PBEsol ΔSCF on r2SCAN+rVV10 geometries gives a C atom (in C4H11O3Si; bonded to 3 H and C; one of 2 alike) of the adsorbed product of the step O-Si(OEt)3* + H2O → O-Si(OH)(OEt)2* + EtOH (earlier: Si(OEt)4 binds at O-H and loses OEt as EtOH) on α-cristobalite SiO2(101) with 4.9 single silanols per nm² (coverage 0.61 per nm²) (remark: not checked against measurements; the product may have lower forms) a core-level C 1s binding-energy shift (relative to C bonded to 3 H and C in gaseous Si(OEt)4) of -0.26 eV.